Simulation summary

| Formula | Space group | Case | Functional | Remark | Result |
|---|---|---|---|---|---|
| cubic CsMnF3 | Pm-3m | at 300 K | r2SCAN+U | - | frequency below which heat is carried (50%) 62 cm-1; frequency below which heat is carried (90%) 206 cm-1 |
| KLi3B4O8 | R-3, No. 148 | - | r²SCAN | - | isochoric specific heat at 298 K 1.00 J/(g K) |
| BaAuTeF | P4/nmm, No. 129 | holes | r2SCAN with spin–orbit coupling | The undoped crystal's own electrons and holes change the coefficient by 10 μV/K or more up to 10¹⁸ per cm³ at 900 K, and the second set's often at heavier doping and lower temperature too. Those values hang on the gap, and on giving electrons and holes the same relaxation time. r2SCAN usually makes a gap too narrow. HSE06 gives these bands a gap of 1.33 eV | Seebeck coefficient at 300 K (doping 1e+18 per cm³) 508 μV/K; Seebeck coefficient at 300 K (doping 1e+19 per cm³) 310 μV/K; Seebeck coefficient at 300 K (doping 1e+20 per cm³) 126 μV/K; Seebeck coefficient at 300 K (doping 1e+21 per cm³) 40 μV/K |
| LaPt2B | P6222, No. 180 | - | r2SCAN with spin–orbit coupling | The undoped crystal's own electrons and holes change the coefficient by 10 μV/K or more up to 10²¹ per cm³ at 300 K, up to 10²¹ at 600 K and up to 10²¹ at 900 K, and the second set's often at heavier doping and lower temperature too. Those values, of which some even have their sign reversed, hang on the overlap, and on giving electrons and holes the same relaxation time. r2SCAN can close a real gap. HSE06 gives these bands no gap | undoped carriers of each sign (300 K) 1.4e+21 per cm³; undoped carriers of each sign (600 K) 1.5e+21 per cm³; undoped carriers of each sign (900 K) 1.6e+21 per cm³ |
| epsilon-Bi2O3 | Pccn | at 300 K | r²SCAN | - | lattice thermal conductivity within one 100 nm grain (a) 0.79 W/(m K); lattice thermal conductivity within one 100 nm grain (b) 2.3 W/(m K); lattice thermal conductivity within one 100 nm grain (c) 1.2 W/(m K) |
| Ti5As3 | Pnma | - | r²SCAN | - | volume 16.0 Å³/atom |
| DyCr4Al8 | I4/mmm, No. 139 | - | r²SCAN | - | mean on site force constant (Dy) 103 N/m; mean on site force constant (Cr) 160 N/m; mean on site force constant (Al) 117 N/m |
| Mn(N2H4)(SO4) | Pccn, No. 56 | - | r²SCAN | - | mean on site force constant (Mn) 133 N/m; mean on site force constant (N) 755 N/m; mean on site force constant (H) 278 N/m; mean on site force constant (S) 1211 N/m; mean on site force constant (O) 347 N/m |
| C14H26CdN2O12 | P-1, No. 2 | electrons | HSE06 with spin–orbit coupling | The electrons are so heavy that they may hop rather than move in bands, which the calculation assumes | Seebeck coefficient at 600 K (doping 1e+18 per cm³) -722 μV/K; Seebeck coefficient at 600 K (doping 1e+19 per cm³) -523 μV/K; Seebeck coefficient at 600 K (doping 1e+20 per cm³) -323 μV/K; Seebeck coefficient at 600 K (doping 1e+21 per cm³) -109 μV/K |
| Mg3Ni20P6 | Fm-3m, No. 225 | - | r²SCAN | - | rms displacement along one axis at 0 K (Mg) 0.056 Å; rms displacement along one axis at 0 K (Ni) 0.043 Å; rms displacement along one axis at 0 K (P) 0.042 Å |
| stannite-type CZGeSe | - | - | r²SCAN | - | thermal pressure at 300 K (a) 2.0 MPa/K; thermal pressure at 300 K (b) 2.0 MPa/K; thermal pressure at 300 K (c) 2.1 MPa/K |
| Na6O(SO4)2 | Fm-3m | at 300 K | r²SCAN | - | frequency below which heat is carried (50%) 73 cm-1; frequency below which heat is carried (90%) 152 cm-1 |
| Na5ReO6 | C2/m, No. 12 | - | r²SCAN | - | energy of formation -1.91 eV/atom |
| Cu2InAlSe4 | I-42m | holes | r2SCAN with spin–orbit coupling | The undoped crystal's own electrons and holes change the coefficient by 10 μV/K or more up to 10¹⁹ per cm³ at 600 K and up to 10¹⁹ at 900 K, and the second set's often at heavier doping and lower temperature too. Those values, of which some even have their sign reversed, hang on the gap, and on giving electrons and holes the same relaxation time. r2SCAN usually makes a gap too narrow. HSE06 gives these bands a gap of 1.14 eV | Seebeck coefficient at 600 K (doping 1e+18 per cm³) 163 μV/K; Seebeck coefficient at 600 K (doping 1e+19 per cm³) 467 μV/K; Seebeck coefficient at 600 K (doping 1e+20 per cm³) 289 μV/K; Seebeck coefficient at 600 K (doping 1e+21 per cm³) 135 μV/K |
| Ag4ZrS4 | I-42m | - | r²SCAN | - | static permittivity 8.9 |
| GeSi2As4 | I-42m, No. 121 | at a temperature of 600 K | r²SCAN | - | frequency below which heat is carried (50%) 56 cm-1; frequency below which heat is carried (90%) 121 cm-1 |
| Rb2WBr6 | C2/m, No. 12 | - | r2SCAN+U+rVV10 | - | isochoric specific heat at 298 K 0.263 J/(g K) |
| DyMgSn | I4/mmm, No. 139 | - | r²SCAN | - | superconducting temperature at other mu star without 4f moments (0.10) 0.00 K; superconducting temperature at other mu star without 4f moments (0.16) 0.00 K |
| YMoN3 | Ama2, No. 40 | at a temperature of 300 K | r²SCAN | - | frequency below which heat is carried (50%) 61 cm-1; frequency below which heat is carried (90%) 209 cm-1 |
| calcite-type manganous carbonate | - | - | r2SCAN+U | - | mean on site force constant (Mn) 129 N/m; mean on site force constant (C) 892 N/m; mean on site force constant (O) 393 N/m |
| SrIn2O4 | Pnma | - | r²SCAN | - | mean linear thermal expansion (1000 K) 10.9 ppm/K; mean linear thermal expansion (1300 K) 11.0 ppm/K |
| FeSeS | P21/c | at 300 K | r²SCAN | - | frequency below which heat is carried (50%) 107 cm-1; frequency below which heat is carried (90%) 213 cm-1 |
| Ba3Te2Se | P-3m1, No. 164 | - | r2SCAN and r2SCAN+rVV10 | - | highest polar longitudinal frequency 154 cm-1 |
| Mo2Te3Se | P3m1 | at 300 K | r2SCAN+rVV10 | - | cubic forces at classical thermal displacements percent of harmonic 13; four phonon percent of heat carrying phonons scattering 3; tunnelling percent of conductivity 0.00 |